PBE+D3(BJ) run on TaPtSe4 (C2/m), at 3 GPa finished: DOS within ~0.2 eV of EF = 0.566 states/eV per atom
r2SCAN meta-GGA run on Zr2TiNiSi4 (Pm), under uniaxial strain of -1% in the [010] direction finished: DOS within ~0.2 eV of EF = 0.436 states/eV per atom, strain energy Es = 0.949 meV per atom, uniaxial stress (tension positive) = -1.897 GPa
GGA-PBE run on YRe2SiC (Cmcm), -1% isotropic strain within the (001) plane finished: DOS within ~0.2 eV of EF = 0.452 states/eV per atom, strain energy Es = 3.771 meV per atom, direction-averaged in-plane stress σip (positive for tension) = -3.489 GPa
DFT-LDA run on inverse Heusler Mn2CoGe, uniaxial [001] strain of +1%, laterally clamped finished: DOS within ~0.2 eV of EF = 0.857 states/eV per atom, mean carrier speed at the Fermi energy = 1.250 10⁵ m/s, spin polarization ratio near the Fermi energy = 92.67 %, maximum local spin moment = 2.488 Bohr magnetons, strain energy Es = 1.127 meV per atom, uniaxial stress (tension positive) = 3.082 GPa
GGA-PBEsol run on NaCl-type HgS finished: DOS within ~0.2 eV of EF = 0.484 states/eV per atom, mean carrier speed at the Fermi energy = 5.360 10⁵ m/s
SCAN run on TaCr3VN5 (Cm), uniaxial [010] strain of +3.6%, laterally clamped finished: DOS within ~0.2 eV of EF = 0.759 states/eV per atom, strain energy Es = 20.86 meV per atom, uniaxial stress (tension positive) = 20.59 GPa
DFT-LDA run on BeIn2SiC2 (P-6m2), on the lattice of BeAg2SiC2 finished: DOS within ~0.2 eV of EF = 0.287 states/eV per atom
GGA-PBE run on fluorite-type Al2Cu (Fm-3m) finished: DOS within ~0.2 eV of EF = 0.285 states/eV per atom, mean carrier speed at the Fermi energy = 11.44 10⁵ m/s, ΔE (vs. I4/mcm phase) = -25.39 meV per atom
GGA-PBEsol run on TiW (Cmmm), -3% biaxial strain in the (001) plane finished: DOS within ~0.2 eV of EF = 1.412 states/eV per atom, mean carrier speed at the Fermi energy = 4.046 10⁵ m/s, strain energy Es = 29.37 meV per atom, direction-averaged in-plane stress σip (positive for tension) = -10.74 GPa
DFT-LDA run on Ge5Sn (I-4m2) finished: DOS within ~0.2 eV of EF = 0.047 states/eV per atom
GGA-PBEsol run on Nb3V2N5 (Amm2), under biaxial strain of +2% in the (100) plane, other dimensions fixed finished: DOS within ~0.2 eV of EF = 0.166 states/eV per atom, strain energy Es = 18.69 meV per atom, direction-averaged in-plane stress σip (positive for tension) = 14.98 GPa
rSCAN run on CrMoN2 (P-3m1) finished: DOS within ~0.2 eV of EF = 0.639 states/eV per atom, mean carrier speed at the Fermi energy = 4.579 10⁵ m/s